Calculated properties

ordered In0.75Al0.25Sb (Pmm2) by MACE-MPA-0 (machine-learned potential) -> volume 34.4 Å³/atom
RuRh2Zn (I-4m2) by r2SCAN -> volume 13.6 Å³/atom
GaB3As2PSb (Cm) by LDA (remark: without LO-TO splitting) -> highest zone-center phonon frequency 675 cm-1
B19 TiPd (Pmma) by PBEsol (remark: without LO-TO splitting) -> highest zone-center phonon frequency 247 cm-1
barium metatantalate (P-31m) by PBEsol (remark: without LO-TO splitting) -> highest zone-center phonon frequency 759 cm-1
Hg2Zn2SeS3 (C2) by r2SCAN -> mean electron effective mass 0.09 m_e
HfSnSe2Te2 (C2/m) by HSE06+D3(BJ) -> volume 27.0 Å³/atom
magnetite (triiron tetraoxide) (Fd-3m), under 5 GPa by r2SCAN -> density of states within about 0.4 eV of the Fermi level 0.455 states/eV per atom, spin polarisation near the Fermi level -99.73 %
CsKFeGeTe4 (I222) by PBEsol -> net magnetic moment 0.50 μB/atom
LuRh3B2 (P6/mmm) by PBEsol+SOC -> density of states within about 0.2 eV of the Fermi level 0.378 states/eV per atom
PbSn2ZnS4 (Cm), +3% biaxial strain in the (100) plane by HSEsol -> volume 25.0 Å³/atom
LiCaBN2 (I-4m2) by PBEsol -> shear modulus (Hill average) 11.87 GPa, Young's modulus (Hill average) 33.54 GPa, elastic constant C11 76.54 GPa, elastic constant C12 65.20 GPa, elastic constant C13 50.25 GPa
Rb3TlCl4 (I4/mmm) by rev-vdW-DF2 -> mean electron effective mass 0.66 m_e
ordered Ge2.5Sn0.5N4 (R-3m) by PET-MAD-S 1.6 (machine-learned potential) -> elastic constant C44 140.3 GPa, Poisson's ratio (Hill average) 0.214, Vickers hardness (empirical estimate) 23.34 GPa, longitudinal speed of sound in a polycrystal 7.939 km/s, transverse speed of sound in a polycrystal 4.791 km/s, elastic Debye temperature 721.0 K
scandium sesquiselenide (Pnma) by r2SCAN -> formation energy -1.83 eV/atom
Ir7Rh (Fm-3m) by MS2 -> formation energy -0.01 eV/atom